Calculated properties

DFT (r2SCAN) gives the (120) facet of KVO₃ [No. 57] (outermost layer O, subsurface O and O) a height of occupied surface states above the valence-band maximum (VBM) of 0.53 eV and a direction-averaged surface stress (tensile positive) of 0.2 N/m.
r2SCAN with HSE06 band edges predicts that F at the S position in Cu₂ZnSiTe₃S [No. 8] (in the growth that favours it most) has an energy of defect formation with the Fermi level at the gap centre of 1.83 eV.
r2SCAN+U gives the (010) surface of CoMn(PO4)2 [P21/m] (ending in 2 O over CoMnP2O4) a γ_surf of 0.39 J m⁻².
DFT (r2SCAN) predicts that the (021) surface of Ba3Ag [Cmcm] (ending in Ba over Ag) has a direction-averaged surface stress (tensile positive) of 0.2 N/m.
r2SCAN+rVV10 gives SrBi5O9 [P1] an exfoliation energy of the unrelaxed monolayer of 59.4 meV Å⁻², a d_interlayer (bulk) of 9.52 Å and a minimum interatomic separation between neighbouring layers of 2.71 Å.
DFT (r2SCAN) predicts that the (111) facet of Nb₂Co₇ [No. 69] (outermost layer Co, subsurface Nb and, on the other side, outermost layer 4 Co, subsurface Co) has an average surface formation energy of 2.62 J m⁻² and a mean surface stress (fxx + fyy)/2 (tension positive) of 2.1 N/m.
DFT (r2SCAN) gives Nb₄FeP [No. 124] a heat of formation of -0.36 eV atom⁻¹.
DFT (r2SCAN) predicts that a pair made of the O vacancy and Mg at the Hf position in ordered Hf₀.₅Zr₀.₅O₂ [No. 7] (an ordered alloy) (remark: the host may rearrange around Mg_Hf–v_O(+2); a lower state of Mg_Hf–v_O(+2) may be missing) has a metastable (2+/+) CTL above the VBM of 0.31 eV.